Simulation summary

| Compound | Case | Theory | Shortest nonbonded distance from adsorbate W to surface S [Å] | Largest change in W-F bond length on adsorption [Å] |
|---|---|---|---|---|
| WF6 adsorbed on a free monolayer of MoS2, with one top S in 16 missing | coverage 0.72 per nm², intact | r2SCAN+rVV10 | 4.25 | 0.006 |